Within rev-vdW-DF2, the band of the bend of OH bonded to Ga (the lower in wavenumber of 2 such; 2 modes per cell) on GaN(0001) with OH and H$_{2}$O coadsorbed in a 3:1 ratio and occupying all top-layer Ga sites (computational cell 1.0 nm² in area) (remark: not checked against measurements; the slab has an unscreened polarization field) is found to have a per-cell infrared absorption intensity for light polarized normal to the surface of 19 km/mol.
The step edge parallel to [010] between (100) terraces of titanium nitride TiN (space group Fm$\bar{3}$m) (unreconstructed monolayer-high step modeled by a (501) vicinal slab with 10.5 Å terraces, site-averaged over N having 5 neighbors within a radius of 2.53 Å) was studied in DFT-PBEsol, where its outward displacement from the bulk position normal to the vicinal surface equals 0.03 Å and its mean bond-length relaxation (d − d$_{bulk}$)/d$_{bulk}$ equals -0.4 %.